Simulation summary

- monoclinic Cd3Zn2SSe2Te2 (Cm): PET-OMat-S (machine-learned potential) B_0 45 GPa
- monoclinic AlGaIn2N4 (Pm): GFN1-xTB (tight binding) B_0 87 GPa
- orthorhombic SnZn2Mg2SiO8 (Imm2): GGA-PBEsol B_0 166 GPa
- monoclinic BiAl4Ni8Sb3 (Cm): PET-OMat-S (machine-learned potential) B_0 115 GPa
- orthorhombic Ga6IrCo (Pmn2_1): MACE-MPA-0 (machine-learned potential) B_0 106 GPa
- Cs3KF4 (Pm-3m): GGA-PBEsol B_0 26 GPa
- trigonal Hf3SeS5 (P31m): PET-OMat-S+D3(BJ) (machine-learned potential) B_0 37 GPa
- trigonal In6As5Sb (P3m1): PET-OMat-S (machine-learned potential) B_0 45 GPa
- Sc2AlInSi4O14 (C2): GGA-PBEsol B_0 165 GPa
- SnGe (F-43m): LDA B_0 56 GPa
- monoclinic HgCd3STe2Se (Cm): GGA-PBEsol B_0 47 GPa
- monoclinic V2CdMnO7 (C2): MACE-MPA-0 (machine-learned potential) B_0 90 GPa
- triclinic CdZnMg2Cl8 (P-1): LDA B_0 29 GPa
- tetragonal Rh6YLaB2 (P4/mmm): GGA-PBE B_0 174 GPa
- SnPb2Si (P3m1): PET-OMAD-S (machine-learned potential) B_0 38 GPa
- rhombohedral CdMg4S5 (R3m): MACE-MPA-0 (machine-learned potential) B_0 55 GPa